{"compound": "initially bare Y2O3(111) slab in the bixbyite structure with 3.1 O/nm² removed and 2 Cl added in place of each", "system": "removal of one surface atom as YCl3(g), A = 1.94 nm² per surface cell", "method": "rev-vdW-DF2//r2SCAN+rVV10", "remark": "not checked against measurements; a rebuilt layer, which a real surface needn't reach; an upper bound", "removal energy (at the easiest site found, with any ligands taken from the surface) [eV]": 6.86}
{"compound": "AlN(0001) surface precovered with 3/4 ML NH2 and 1/4 ML NH3 atop Al, with 8.0 HF per nm² then adsorbed", "system": "removal of one surface atom as NH3(g), A = 1.00 nm² per surface cell", "method": "HSE06//r2SCAN+rVV10", "remark": "not checked against measurements; an upper bound; the polar slab has an unscreened field", "removal energy (at the easiest site found, with any ligands taken from the surface) [eV]": 0.34}
{"compound": "germanium (100) surface, initially bare with p(2×2) buckled dimers, with 7.8 × 10¹⁴ H atoms/cm² adsorbed", "system": "removal of one surface atom as GeH2(g), A = 1.28 nm² per surface cell", "method": "rev-vdW-DF2//r2SCAN+rVV10", "remark": "not checked against measurements; a rebuilt layer, which a real surface needn't reach; an upper bound", "removal energy (at the easiest site found, with any ligands taken from the surface) [eV]": 3.29}
{"compound": "initially bare Cu(100), after adsorbing 11.8 H per nm²", "system": "removal of one surface atom as CuH(g), 1.01 nm² cell", "method": "RPBE//r2SCAN+rVV10", "remark": "not checked against measurements; an upper bound", "removal energy (at the easiest site found, with any ligands taken from the surface) [eV]": 2.79}
{"compound": "(0001) surface of α-Al2O3 with 5.1 HBr per nm² adsorbed on the clean surface", "system": "removal of one surface atom as AlBr3(g), A = 1.37 nm² per surface cell", "method": "RPBE//r2SCAN+rVV10", "remark": "not checked against measurements; an upper bound", "removal energy (at the easiest site found, with any ligands taken from the surface) [eV]": 4.77}
{"compound": "Si0.5Ge0.5(100)-(2×1) with one H on each dimer atom, after exchanging 6.5 H per nm² for Cl", "system": "removal of one surface atom as SiCl4(g), A = 1.23 nm² per surface cell", "method": "rev-vdW-DF2//r2SCAN+rVV10", "remark": "not checked against measurements; an upper bound; one random arrangement of the alloy", "removal energy (at the easiest site found, with any ligands taken from the surface) [eV]": 2.67}
{"compound": "amorphous HfO2 surface with an initial OH density of 6.7 nm⁻², after uptake of 3.3 HCl nm⁻²", "system": "removal of one surface atom as H2O(g), A = 1.20 nm² per surface cell", "method": "rev-vdW-DF2//r2SCAN+rVV10", "remark": "not checked against measurements; a rebuilt layer, which a real surface needn't reach; an upper bound; one patch of a glass that a learned potential made", "removal energy (at the easiest site found, with any ligands taken from the surface) [eV]": 0.88}
{"compound": "H adsorbed on clean Ni(110), coverage 23.6 nm⁻²", "system": "removal of one surface atom as Ni(g), A = 0.68 nm² per surface cell", "method": "r2SCAN+rVV10", "remark": "not checked against measurements; an upper bound; its electronic state is in doubt", "removal energy (at the easiest site found, with any ligands taken from the surface) [eV]": 5.22}
{"compound": "initially adsorbate-free β-Ga2O3(010) surface in a rearranged configuration, carrying adsorbed H at 14.6/nm²", "system": "removal of one surface atom as H2O(g), A = 1.37 nm² per surface cell", "method": "r2SCAN+rVV10", "remark": "not checked against measurements; a rebuilt layer, which a real surface needn't reach; an upper bound", "removal energy (at the easiest site found, with any ligands taken from the surface) [eV]": 0.64}
{"compound": "oxygen-modified ML MoS2 (8.6 S/nm² replaced, each by 2 O)", "system": "removal of one surface atom as SO2(g), A = 1.40 nm² per surface cell", "method": "RPBE//r2SCAN+rVV10", "remark": "not checked against measurements; a rebuilt layer, which a real surface needn't reach; an upper bound", "removal energy (at the easiest site found, with any ligands taken from the surface) [eV]": -0.84}
{"compound": "Si(110), with one H on each top Si atom, after adsorbing 2.4 HCl per nm²", "system": "removal of one surface atom as SiHCl2(g), 1.25 nm² cell", "method": "rev-vdW-DF2//r2SCAN+rVV10", "remark": "not checked against measurements; a rebuilt layer, which a real surface needn't reach; an upper bound", "removal energy (at the easiest site found, with any ligands taken from the surface) [eV]": 3.21}
{"compound": "initially unpassivated NiAl(110) with iodine adsorbed to an areal density of 8.7 atoms/nm²", "system": "removal of one surface atom as AlI3(g), A = 0.92 nm² per surface cell", "method": "rev-vdW-DF2//r2SCAN+rVV10", "remark": "not checked against measurements; a rebuilt layer, which a real surface needn't reach; an upper bound", "removal energy (at the easiest site found, with any ligands taken from the surface) [eV]": 1.02}
{"compound": "initially uncovered monoclinic-phase ZrO2 (-111) facet following adsorption of 5.3 HBr per square nanometre", "system": "removal of one surface atom as ZrBr4(g), A = 1.33 nm² per surface cell", "method": "RPBE//r2SCAN+rVV10", "remark": "not checked against measurements; a rebuilt layer, which a real surface needn't reach; an upper bound", "removal energy (at the easiest site found, with any ligands taken from the surface) [eV]": 2.67}
{"compound": "Mo(110) with 7.2 F atoms per nm² coadsorbed with a pre-existing (2×1) half monolayer of O in three-fold hollow sites", "system": "removal of one surface atom as MoO2F2(g), A = 1.12 nm² per surface cell", "method": "RPBE//r2SCAN+rVV10", "remark": "not checked against measurements; a rebuilt layer, which a real surface needn't reach; an upper bound", "removal energy (at the easiest site found, with any ligands taken from the surface) [eV]": 2.52}
{"compound": "4H-SiC(0001), with one H on each top Si atom, after adsorbing 1.0 O per nm²", "system": "removal of one surface atom as SiO(g), A = 0.98 nm² per surface cell", "method": "r2SCAN+rVV10", "remark": "not checked against measurements; an upper bound; on the hexagonally stacked one of this polytype's two terraces", "removal energy (at the easiest site found, with any ligands taken from the surface) [eV]": 6.90}
{"compound": "fluorinated w-ZnO(0001) slab (bridging F: 5.6 nm⁻²) with 1.8 HF nm⁻² adsorbed", "system": "removal of one surface atom as ZnF2(g), A = 1.08 nm² per surface cell", "method": "RPBE//r2SCAN+rVV10", "remark": "not checked against measurements; a rebuilt layer, which a real surface needn't reach; an upper bound; the polar slab has an unscreened field", "removal energy (at the easiest site found, with any ligands taken from the surface) [eV]": 2.37}
{"compound": "initially bare Al(110), after adsorbing 13.3 F per nm²", "system": "removal of one surface atom as AlF(g), 0.90 nm² cell", "method": "RPBE//r2SCAN+rVV10", "remark": "not checked against measurements; a rebuilt layer, which a real surface needn't reach; an upper bound", "removal energy (at the easiest site found, with any ligands taken from the surface) [eV]": 1.68}
{"compound": "O adsorbed on clean W(110), coverage 21.2 nm⁻²", "system": "removal of one surface atom as WO3(g), A = 0.85 nm² per surface cell", "method": "RPBE//r2SCAN+rVV10", "remark": "not checked against measurements; a rebuilt layer, which a real surface needn't reach; an upper bound; this coverage is unstable against its neighbours, or a lower structure was missed", "removal energy (at the easiest site found, with any ligands taken from the surface) [eV]": 3.59}
{"compound": "initially bare TiN(100) in which 2.8 N per nm² have been substituted by O", "system": "removal of one surface atom as NO(g), A = 0.71 nm² per surface cell", "method": "rev-vdW-DF2//r2SCAN+rVV10", "remark": "not checked against measurements; an upper bound", "removal energy (at the easiest site found, with any ligands taken from the surface) [eV]": 9.92}
{"compound": "F-covered diamond(100) at 7.9 F atoms/nm², starting from the clean (2×1) symmetric-dimer surface", "system": "removal of one surface atom as CF4(g), A = 1.01 nm² per surface cell", "method": "rev-vdW-DF2//r2SCAN+rVV10", "remark": "not checked against measurements; an upper bound; r2SCAN+rVV10's magnetism here may be an artefact", "removal energy (at the easiest site found, with any ligands taken from the surface) [eV]": 8.84}
{"compound": "initially unpassivated RuAl(110) with chlorine adsorbed to an areal density of 8.0 atoms/nm²", "system": "removal of one surface atom as Ru(g), A = 1.00 nm² per surface cell", "method": "r2SCAN+rVV10", "remark": "not checked against measurements; an upper bound; r2SCAN+rVV10's magnetism here may be an artefact", "removal energy (at the easiest site found, with any ligands taken from the surface) [eV]": 6.75}
{"compound": "(010) surface of NiSi (indexed in Pnma with b as the shortest axis), initially clean, following adsorption of 7.1 chlorine atoms per nm²", "system": "removal of one surface atom as SiCl4(g), A = 1.13 nm² per surface cell", "method": "RPBE//r2SCAN+rVV10", "remark": "not checked against measurements; a rebuilt layer, which a real surface needn't reach; an upper bound; the starting surface has a lower form", "removal energy (at the easiest site found, with any ligands taken from the surface) [eV]": 0.84}
{"compound": "chlorine-modified amorphous InGaZnO4 (bare starting surface, 3.4 substitutions/nm², each replacing one O with 2 Cl)", "system": "removal of one surface atom as ZnCl2(g), A = 1.16 nm² per surface cell", "method": "r2SCAN+rVV10", "remark": "not checked against measurements; a rebuilt layer, which a real surface needn't reach; an upper bound; one patch of a glass that a learned potential made", "removal energy (at the easiest site found, with any ligands taken from the surface) [eV]": 2.62}
{"compound": "initially bare GaN(10-10) surface at HCl coverage of 3.0 nm⁻²", "system": "removal of one surface atom as GaCl3(g), A = 0.99 nm² per surface cell", "method": "HSE06//r2SCAN+rVV10", "remark": "not checked against measurements; an upper bound", "removal energy (at the easiest site found, with any ligands taken from the surface) [eV]": 6.05}
{"compound": "initially unpassivated InP(110) with fluorine adsorbed to an areal density of 10.9 atoms/nm²", "system": "removal of one surface atom as In(g), A = 1.47 nm² per surface cell", "method": "rev-vdW-DF2//r2SCAN+rVV10", "remark": "not checked against measurements; a rebuilt layer, which a real surface needn't reach; an upper bound", "removal energy (at the easiest site found, with any ligands taken from the surface) [eV]": 4.50}
{"compound": "α-quartz SiO2(0001) after exchange of 7.0 O/nm² for Cl at a Cl:O ratio of 2:1, starting from the bare siloxane termination", "system": "removal of one surface atom as SiCl4(g), A = 1.44 nm² per surface cell", "method": "RPBE//r2SCAN+rVV10", "remark": "not checked against measurements; a rebuilt layer, which a real surface needn't reach; an upper bound", "removal energy (at the easiest site found, with any ligands taken from the surface) [eV]": 2.66}